DFT results

Task: estimate the HSE06 result for a neutral In vacancy (site 5 of 5) in In4As3Sb (P1) (32-atom cell) (remark: doubtful: a missing or small moment may come from starting with too little spin, or none).
Answer: calculated gap between the highest occupied and lowest unoccupied levels 0.000 eV